Simulation summary

Within LAK, a (11-20)-oriented wurtzite aluminum nitride surface (9.4 Å thick) is found to have an ionization potential of 6.11 eV. As measured, AlN (P63mc) has an ionisation energy of 9.5 eV (air-exposed epitaxial film, unchanged after sputter and anneal, synchrotron ARUPS).